First-principles data

amorphous Al₂O₃ with 7.2×10¹⁴ OH/cm², MoO2Cl2 adsorbed on a full inhibitor layer of pyrrole (bound by pyrrole + OH* → C4H4N* + H2O; 2.7 per nm²), in-plane cell area 1.11 nm², pressure of the gas 10 Pa | transition-state theory on rev-vdW-DF2//r2SCAN+rVV10 (remark: not checked against measurements; one patch of a glass that a learned potential made; the slab has a lower form; with estimated vibrations) | lg θeq for molecular adsorption at 400 °C, with no reactions considered: -6.3
amorphous SiO₂ with 4.1×10¹⁴ OH/cm², bis(cyclopentadienyl)dihydridomolybdenum adsorbed on a full inhibitor layer of bis(dimethylamino)dimethylsilane (bound by SiMe2(NMe2)2 + H* → SiC4H12N* + C2H7N; 2.1 per nm²), in-plane cell area 1.45 nm², pressure of the gas 10 Pa | transition-state theory on HSE06-D3(BJ)//r2SCAN+rVV10 (remark: not checked against measurements; one patch of a glass that a learned potential made; the slab has a lower form; with estimated vibrations) | lg θeq for molecular adsorption at 250 °C, with no reactions considered: -5.5
NH₂/NH-terminated amorphous Si₃N₄ (4.3 NH₂/nm², 4.3 NH/nm²), HfCl4 adsorbed on a full inhibitor layer of benzotriazole (bound by benzotriazole + NH2* → C6H4N3* + NH3; 3.4 per nm²), in-plane cell area 1.16 nm², pressure of the gas 10 Pa | transition-state theory on ωB97M-V//r2SCAN+rVV10 (remark: not checked against measurements; one patch of a glass that a learned potential made; the slab has a lower form; with estimated vibrations) | lg θeq for molecular adsorption at 250 °C, with no reactions considered: -6.1
bare (110) face of molybdenum, trichloro(cyclopentadienyl)hafnium adsorbed, in-plane cell area 1.12 nm², pressure of the gas 10 Pa | transition-state theory on rev-vdW-DF2//r2SCAN+rVV10 (remark: this method missed its lab check on desorption; the adsorbed molecule has a nearly broken bond) | lg θeq for molecular adsorption at 250 °C, with no reactions considered: 0.0
bare (110) face of tungsten, Mo(CO)6 adsorbed on a full inhibitor layer of butanal (bound by butanal → C4H7O* + ½ H2; 4.0 per nm²), in-plane cell area 1.48 nm², pressure of the gas 10 Pa | transition-state theory on optB88-vdW//r2SCAN+rVV10 (remark: not checked against measurements; with estimated vibrations) | lg θeq for molecular adsorption at 250 °C, with no reactions considered: -8.3
bare Ru(0001), 1-octanethiol adsorbed, 1.57 nm² cell, gas at 10 Pa | transition-state theory on rev-vdW-DF2//r2SCAN+rVV10 (remark: this method missed its lab check on desorption; crowded by its periodic images) | lg θeq for molecular adsorption at 250 °C, with no reactions considered: 0.0
amorphous HfO₂ with 6.7×10¹⁴ OH/cm², HfI4 adsorbed on a full inhibitor layer of aniline (bound by aniline + OH* → C6H6N* + H2O; 4.2 per nm²), in-plane cell area 1.19 nm², pressure of the gas 10 Pa | transition-state theory on HSE06-D3(BJ)//r2SCAN+rVV10 (remark: not checked against measurements; one patch of a glass that a learned potential made; with estimated vibrations) | lg θeq for molecular adsorption at 250 °C, with no reactions considered: -6.8